Computed values

formula & symmetry & functional & remark & result \\
\hline
Co4NiAg3 & Cmmm & DFT-PBEsol & - & mean bond length at the Co site for 12-fold coordination 2.628 Å \\
MnFe3Co2Ni4 & Pmm2 & DFT-PBEsol & doubtful & mean bond length at the Co site for 12-fold coordination 2.457 Å \\
CoRuCu10 & Cm & DFT-r2SCAN & - & mean bond length at the Co site for 12-fold coordination 2.553 Å; mean bond length at the Ru site for 12-fold coordination 2.567 Å \\
FeCoNi10 & C2/m & DFT-r2SCAN & - & mean bond length at the Co site for 12-fold coordination 2.462 Å; mean bond length at the Fe site for 12-fold coordination 2.469 Å \\
TiCo7Ni & Imm2 & DFT-PBEsol & - & mean bond length at the Co site for 12-fold coordination 2.473 Å \\
Fe2Co3Ir7 & Cmmm & DFT-r2SCAN & - & mean bond length at the Co site for 12-fold coordination 2.639 Å \\
IrRh2Co2Ni3 & Fmmm & DFT-r2SCAN & - & mean bond length at the Co site for 12-fold coordination 2.588 Å \\
CoPt4Cu7 & P2/m & DFT-r2SCAN & - & mean bond length at the Co site for 12-fold coordination 2.645 Å; mean bond length at the Pt site for 12-fold coordination 2.655 Å \\
MnPt4Co2Ni2 & Immm & DFT-r2SCAN & - & mean bond length at the Co site for 12-fold coordination 2.635 Å \\
Co4NiCu2 & C2/m & DFT-PBEsol & - & mean bond length at the Co site for 12-fold coordination 2.461 Å; mean bond length at the Ni site for 12-fold coordination 2.474 Å \\
Co3Pt2Cu7 & P2/m & DFT-r2SCAN & - & mean bond length at the Co site for 12-fold coordination 2.582 Å; mean bond length at the Pt site for 12-fold coordination 2.602 Å \\
Rh3Co3Ru2 & P2/m & DFT-r2SCAN & - & mean bond length at the Co site for 12-fold coordination 2.633 Å; mean bond length at the Ru site for 12-fold coordination 2.639 Å \\